First-principles data

crystal	system	theory	remark	result
Cl-terminated Si(001)-(2×1) under −3.0% in-plane strain	reaction GeH4(g) + Cl* → H* + GeH3Cl(g) (exchange with a surface group; the two bonds swap partners) at a surface Si atom, 2.22 nm² cell	RPBE//r2SCAN+rVV10	not checked against measurements	binding energy before reaction (negative if bound) 0.07 eV; net reaction energy including product desorption, from separated reactants to separated products -0.05 eV; product-complex energy relative to the separated reactants (products adsorbed, not yet desorbed) 1.25 eV
α-cristobalite SiO2(101) with 4.9 single silanols per nm²	reaction O-Ru(EtCp)* + H2 → O-RuH* + EtCpH (co-reactant's ligand exchange; following O-H* + Ru(EtCp)(dmpd) → O-Ru(EtCp)* + Hdmpd; the grafted Ru is bonded to one O and one OH of the surface; dmpd = 2,4-dimethylpentadienyl), 1.63 nm² cell	HSE06-D3(BJ)//r2SCAN+rVV10	not checked against measurements; the reference surface relaxed to a lower form	binding energy before reaction (negative if bound) -0.39 eV; net reaction energy including product desorption, from separated reactants to separated products 2.88 eV; reaction energy for the lowest-energy site found, between separated reactants and separated products 2.76 eV
clean Si(001)-2×1 with one Ge atom at the nearest top-layer site of the same type, not bonded to the site	reaction SiH3CH3(g) → SiH2CH3* + H* (dissociative adsorption) at the two atoms of one dimer (bare Si and bare Si), 2.36 nm² cell	RPBE//r2SCAN+rVV10	not checked against measurements	binding energy before reaction (negative if bound) 0.04 eV; energy of reaction, from isolated reactants to product -1.63 eV